DFT results

hybrid DFT (HSE06) predicts that a Ga-on-Al substitution paired with the N vacancy (Ga_Al–V_N) in 2H-aluminum nitride (spin magnetic moments of 0 and 1 μB in charge states -1 and -2, respectively, metastable in charge state -1) (remark: a lower electronic state was found; such energies were too low in their lab check) has a vertical photoionization energy (electron release from charge -2) of 1.24 eV and a vertical emission energy if radiative (hole capture at charge -2) of 4.35 eV.